With r²SCAN, we obtain for interstitial-site O at the 70° asymmetric boundary joining (10 -6 -4 1) and (8 -6 -2 -9) grain surfaces in Ru (hcp) (site 85 of 137, sorted from most to least stable with an ML potential, 0.99 solute atoms nm⁻²) a shortest O-Ru distance of 1.92 Å, a Bader charge of the O solute of -0.98 e and a Voronoi volume of the O solute of 10.3 Å³.